Computed values

At the HSE06 level, RbMn4O8 (space group Cm) (temperature: 300) shows a four-phonon scattering fraction for heat-carrying phonons at room temperature (BTE, HSE06) of 7.7 % and a thermal-conductivity-weighted median phonon mean free path at room temperature from HSE06 BTE calculations of 12.0 nm.

According to HSE06, chalcopyrite ZnGeSb2 (space group I-42d) has a net magnetization of 0.00 μ_B/atom.

At the the Boltzmann equation for a metal (on r²SCAN's electron-phonon coupling, with PBEsol's spin-orbit correction) level, Sc4Sb3Te (space group Cmmm) shows an electron mean free path λ at room temperature (r2SCAN, with any SOC correction) of 13.2 nm, a resistivity due to phonon scattering at room temperature, calculated with the r2SCAN functional and any correction for spin-orbit interaction of 20.18 μΩ cm, a r2SCAN resistivity of a square wire of width 8 nm at room temperature, including any spin-orbit correction of 36.4 μΩ cm, a Drude momentum relaxation time of electrons at room temperature in r2SCAN, with any spin-orbit coupling correction included of 20.9 fs, a resistivity anisotropy ρ_max/ρ_min of 1.03 and an electrical resistivity due to phonon scattering at room temperature along the least resistive direction of 19.85 μΩ cm.

According to r²SCAN+rVV10, averaged at 300 K, HgCdAsBr (space group Pmc21) has an avg. mh* of 0.47 m0.

According to PBEsol, YMnCo4 (space group F-43m) has an electrical resistivity due to phonon scattering at room temperature along the least resistive direction of 20.90 μΩ cm, an average current spin polarisation with electron–phonon scattering alone of 76 %, a magnitude of the mean spin polarization P of the phonon-limited conductivity of 76 % and a highest spin polarisation of the phonon-limited conductivity along any direction of 76 %.

According to r2SCAN, Ti8O5N3F8 (space group Pm) (remark: the magnetic order is undecided) has a net magnetization of 0.21 μ_B/atom.

According to r2SCAN, ZnAlGeN3 (space group I-42d) has a mass density of 5.21 g/cm3 and an E_coh of 4.64 eV/atom.

According to Boltzmann equation in PET-OMat, on a structure that the potential relaxed and DFT didn't, CaMo2O4 (space group Pnma) (temperature: 300) has a direction-averaged lattice thermal conductivity at room temperature from the phonon BTE with a machine-learning interatomic potential of 6.67 W m⁻¹ K⁻¹, a maximum directional lattice thermal conductivity κ_lat at room temperature (BTE with MLIP force constants) of 12.02 W m⁻¹ K⁻¹, a κL along the lowest-κ direction at room temperature (MLIP, BTE) of 3.15 W m⁻¹ K⁻¹, a κL anisotropy (max/min) at room temperature from the phonon BTE with an ML potential of 3.82, an average isotopically pure lattice thermal conductivity at room temperature (BTE, machine-learning potential) of 6.80 W m⁻¹ K⁻¹ and a MLIP-predicted mean relative line width of the phonon modes at room temperature from the Peierls-Boltzmann equation of 1.63 %.

At the r²SCAN's bands fitted to HSE06's (with spin-orbit coupling) level, SbAs (space group Pnma) (temperature: 300, bands: hse06, carriers: electrons, doping: 19) shows a SOC-included HSE06 gap of the input bands of 0.39 eV.

According to BSE on r²SCAN, oxygen difluoride (space group Aea2) has an O K-edge linear dichroism of 18.21 Mb and a BSE core-exciton binding energy of the first O K-edge peak of 8.6 eV.

At the r²SCAN+rVV10 level, silicon sesquitelluride (space group C2/c) shows a phonon thermal conductivity κph in the direction where it is highest, from the Boltzmann equation with r2SCAN at room temperature of 6.48 W m⁻¹ K⁻¹.

At the r²SCAN's bands fitted to HSE06's (with spin-orbit coupling) level, Cs2NaNiPd2RhTe6 (space group C2/m) (temperature: 300, bands: hse06, carriers: holes, doping: 19) shows a SOC-included HSE06 gap of the input bands of 0.95 eV.

According to r2SCAN, In2GaAlSe4 (space group P3m1) has a mass density of 4.74 g/cm3, an energy relative to competing phases of 69 meV atom⁻¹ and an E_coh of 3.37 eV/atom.

According to r2SCAN, Al3Ge (space group Pmma) has a spin polarization of the current (negative for minority spin) of 0.00 %, a lowest plasma frequency ωp along any direction of 4.48 eV, a maximum plasma frequency over all directions of 7.65 eV, a ρλ product of 11.1 10⁻¹⁶ Ω m², a best-axis ρλ product of 8.8 10⁻¹⁶ Ω m² and a resistivity scaling figure of merit ρ0 × λ (worst axis) of 21.2 10⁻¹⁶ Ω m².

According to perturbation theory (r²SCAN), NaBiTeSe (space group F-43m) has an electronic dielectric constant supplied to AMSET of 10.8.

At the r²SCAN+rVV10 level, InPb3Bi (space group Cm) shows a shear modulus G of 9 GPa and an elastic modulus of 24 GPa.

According to the Bethe-Salpeter equation for an X-ray absorption spectrum (on r²SCAN's bands), AlNOF4 (space group P21) has an O K-edge XANES first-peak cross section (BSE) of 9.15 Mb.

At the r2SCAN level, YHSe (space group P-6m2) shows a volume of 16.7 A^3/atom.

According to r2SCAN, NaLaSn2(P2S6)2 (space group P1) has a volume of 23.4 A^3/atom.

At the HSE06 with spin-orbit coupling where it matters, averaged at 300 K, over all directions level, Ag2MgTe2 (space group Fdd2) (carriers: both) shows an average hole effective mass (HSE06) of 0.47 m0.

At the r²SCAN+rVV10 level, Sn2TeBr2 (space group R-3m) shows a bulk modulus B0 of 23 GPa.

At the r²SCANh level, LiMgTiNbO6 (space group R3) shows a volume of 10.6 A^3/atom.

At the r2SCAN level, RuIr2ZnGa2Ge2(103) surface (space group Pnn2) (remark: may be polar) shows an E_surf of 1.52 J m-2.

According to r2SCAN, Ga6ON5(10-11) surface (space group R3m) has an E_surf of 1.66 J m-2.